{"compound": "gaseous Y(OEt)3⁺", "system": "doublet, cation of: triethoxoyttrium", "method": "ωB97X-D3(BJ)", "Hirshfeld charge on the Y atom [e]": 1.07, "least positive Hirshfeld charge on one ethoxo ligand [e]": -0.20, "most positive Hirshfeld charge on one ethoxo ligand [e]": 0.34, "Hirshfeld spin population on the Y atom": 0.01, "lowest Hirshfeld spin population on one ethoxo ligand": 0.01, "highest Hirshfeld spin population on one ethoxo ligand": 0.96}
{"compound": "gaseous YCl3(py)⁻", "system": "doublet, anion of: trichloro(pyridine)yttrium", "method": "ωB97X-D3(BJ)", "Hirshfeld charge on the Y atom [e]": 0.59, "Hirshfeld charge on each Cl atom [e]": -0.37, "Hirshfeld charge on the pyridine ligand [e]": -0.47, "Hirshfeld spin population on the Y atom": 0.05, "Hirshfeld spin population on each Cl atom": 0.00, "Hirshfeld spin population on the pyridine ligand": 0.94}
{"compound": "gaseous YH(NMe2)2⁺", "system": "doublet, cation of: bis(dimethylamido)hydridoyttrium", "method": "ωB97X-D3(BJ)", "Hirshfeld charge on the Y atom [e]": 0.94, "Hirshfeld charge on the lone H on the central Y [e]": -0.24, "least positive Hirshfeld charge on one dimethylamido ligand [e]": -0.09, "most positive Hirshfeld charge on one dimethylamido ligand [e]": 0.38, "Hirshfeld spin population on the Y atom": 0.03, "Hirshfeld spin population on the lone H on the central Y": 0.00}